| Formula | Symmetry | Case | Method | Calculated band gap [eV] |
|---|---|---|---|---|
| Cs5AuBr4 | I4/mmm | (110) surface, 14.4 Å film | AM05 | 3.18 |
| monoclinic MoW3S4Te4 | Cm | - | HISS | 1.52 |